Compound & Space group & System & Functional & Lowest optical phonon at the zone centre (negative if imaginary) [cm⁻¹] \\
\hline
KNO$_3$ (potassium nitrate) & R3m & biaxial ε$_∥$ = +1%, (10-10) plane & PBEsol & 88.27 \\